DFT results

crystal & symmetry & system & theory & remark & result \\
\hline
FeB2 (iron diboride) & P6/mmm, No. 191 & - & r2SCAN meta-GGA & - & theoretical band gap 0.00 eV \\
C1 Ga2 Mo2 & P63/mmc, No. 194 & - & r2SCAN meta-GGA & - & resistivity at 300 K of a square wire 8 nm wide in r2SCAN, with any correction for spin-orbit coupling 29.2 μΩ cm; Drude lifetime of the electrons at 300 K in r2SCAN, with any correction for spin-orbit coupling 14.0 fs; phonon-limited resistivity at 77 K by Ziman's formula in r2SCAN, with any correction for spin-orbit coupling 3.46 μΩ cm; plasma energy in r2SCAN, with any correction for spin-orbit coupling 3.56 eV; rise of the phonon-limited resistivity with temperature at 300 K in r2SCAN, with any correction for spin-orbit coupling 0.407 % per K; ratio of the highest to the lowest resistivity by direction in r2SCAN, with any correction for spin-orbit coupling 9.09 \\
Ca1 O4 V2 & I41/a, No. 88 & - & r²SCAN+U & - & density 4.18 g/cm³; energy above competing phases 71 meV/atom \\
As2 Ga3 In3 P4 & I-42d, No. 122 & - & r2SCAN meta-GGA & - & net magnetic moment 0.00 μB/atom \\
γ-lithium beryllium silicate & - & - & HSE06 hybrid DFT & - & theoretical least direct gap 7.69 eV \\
ZnSbAs & P41212 & - & r2SCAN meta-GGA & - & formation energy -0.16 eV/atom \\
Al4 As4 Ge1 Si1 & P3m1, No. 156 & - & Boltzmann equation in r²SCAN & - & mean width of the phonons, as a share of their frequency, at 300 K by the Boltzmann equation in r2SCAN 0.24 %; mean lattice thermal conductivity in r2SCAN at 300 K 71.1 W/(m K) \\
Mo2 O7 Tm2 & I41/a, No. 88 & - & r²SCAN+U & - & density 8.04 g/cm³; energy above competing phases -8 meV/atom \\
Ni15 O24 Ti4 & P-3m1, No. 164 & - & r²SCAN+U & - & share of the positive part of the expansion at 300 K that modes with a negative Grüneisen parameter cancel, by r2SCAN+U 0.00 %; mean linear thermal expansion at 300 K in the full quasi-harmonic approximation by r2SCAN+U 7.4 10⁻⁶/K \\
Nb3 W1 & Fm-3m, No. 225 & - & GGA-PBEsol & - & volume 16.9 Å³/atom \\
TaOBr3 (tantalum(V) oxybromide) & P21/m, No. 11 & - & GGA-PBEsol & without LO-TO splitting & highest zone-center phonon frequency 458 cm-1 \\
Ag2 As4 Hg1 Se12 Tl2 Zn3 & C2, No. 5 & (011) surface & r2SCAN meta-GGA & may be polar & surface energy 0.41 J/m2 \\